rutile VO₂ (space group P4₂/mnm) | LDA | DOS within ~0.4 eV of EF 0.590 states/eV per atom | spin polarization near the Fermi level 66.38 % | largest single-site spin moment (m_max) 1.093 Bohr magnetons